Computed values

Within DFT (PBEsol), Ni3In2Sb (P6/mmm) is found to have an enthalpy of formation of -0.2 eV atom⁻¹.
Nb$_2$SiGeSe$_2$ (P$\bar{4}$m2) was studied in rVV10, where its density of states within about 0.4 eV of the Fermi energy equals 0.482 states/eV per atom and its max. Γ phonon freq. (computed cell) equals 410.6 cm-1.
Within DFT (r2SCAN), Ti2IrRhSb2 (P-4m2) is found to have a shear sound speed (polycrystalline) of 2.701 km/s and a Debye temperature (elastic) of 336.6 K.
Within hybrid DFT (HSE06), antiperovskite Ca3SnO (Pm-3m) (+2.25% biaxial strain in the (110) plane) is found to have a mass per unit volume of 3.626 g/cm3, an average nearest-neighbor distance of 2.631 Å, a minimum first-shell coordination distance d$_{min}$ of Sn of 3.388 Å, a longest Sn bond length in the first coordination shell of 3.490 Å and a (110) out-of-plane strain of -0.748 %.
Within r2SCAN+D3(BJ)-ATM, GaMoO$_4$F (P4/nmm) is found to have a directional harmonic mean hole mass ⟨1/m$_h$*⟩⁻¹ of 2.291 m_e.
Within DFT (PBEsol), CsIn$_2$NbTe$_4$ (I$\bar{4}$2m) is found to have an enthalpy of formation of -0.4 eV atom⁻¹.
Within PET-OMat-S (machine-learned potential), MgCdSc8Zr2 (I4/mmm) (remark: without LO-TO splitting) is found to have a top zone-centre optical mode of 231 cm-1.
Within DFT (LDA), KAlGeO4 (I-4) is found to have a directional harmonic mean hole mass ⟨1/m$_h$*⟩⁻¹ of 3.930 m_e.
Within DFT (r2SCAN), ScPtLi$_2$ (P4/mmm) (at 10 GPa) (remark: without LO-TO splitting) is found to have a top zone-centre optical mode of 484 cm-1.
Within mBEEF, LuAlTa$_2$O$_8$ (Cmmm) (remark: doubtful) is found to have an effective mass of electrons of 1.38 m_e.
Within DFT (r2SCAN), CaAl$_2$Se$_3$S (Ccc2) is found to have a directional harmonic mean hole mass ⟨1/m$_h$*⟩⁻¹ of 0.671 m_e, a max. Γ phonon freq. (computed cell) of 483.3 cm-1 and a CaAl$_2$Se$_4$–CaAl$_2$S$_4$ mixing energy (Cccm endmembers as reference) of 7.593 meV atom⁻¹.
Within DFT (PBEsol), TaNi6Sn (P4/mmm) (+2% biaxial strain in the (110) plane) is found to have a volume per atom of 12 Å3/atom.